First-principles data

HISS gives a substitutional Zn impurity (Zn_Si) in silicon-I (total magnetic moment 1 μB for q = -1 and 0 μB for q = -2) (remark: this level is far from its measurements; such values missed their lab check) a vertical photoluminescence energy for electron capture at charge -1 of 0.38 eV, a vertical defect-to-conduction-band transition energy, initial charge -2 of 0.77 eV, an Eem^vert (h⁺ capture, initial q = -2) of 0.65 eV and an optical ionization energy (vertical) for hole detrapping from charge -1 of 1.04 eV.
DFT-r2SCAN gives Cd on Al's site in α-Al2O3 in R-3c (net spin 1 μB at charge 0 and 0 μB at charge -1) (remark: such energies were too low in their lab check) a vertical photoluminescence energy for electron capture at charge 0 of 5.40 eV, a vertical defect-to-conduction-band transition energy, initial charge -1 of 6.90 eV, an Eem^vert (h⁺ capture, initial q = -1) of 0.25 eV and an optical ionization energy (vertical) for hole detrapping from charge 0 of 1.75 eV.
DFT-HSE06 predicts that a pair made of a H interstitial and a F interstitial (H_i–F_i) in baddeleyite-type hafnium oxide (net spin moment: 1 μB for charge -1, 0 μB for charge -2, metastable defect configuration for charge -1) (remark: one charge is never the lowest (negative U); the pair isn't bound at some charges; such energies were too low in their lab check) has a vertical photoluminescence energy for electron capture at charge -1 of 0.84 eV and a vertical defect-to-conduction-band transition energy, initial charge -2 of 4.57 eV.
DFT-HSE06 predicts that a Cu-on-Ga substitution (Cu_Ga) in wurtzite gallium nitride in P6_3mc (total magnetic moment 2 μB for q = 0 and 1 μB for q = -1) (remark: such energies were too low in their lab check) has a vertical photoluminescence energy for electron capture at charge 0 of 1.77 eV, a vertical defect-to-conduction-band transition energy, initial charge -1 of 2.63 eV, an Eem^vert (h⁺ capture, initial q = -1) of 0.59 eV and an optical ionization energy (vertical) for hole detrapping from charge 0 of 1.45 eV.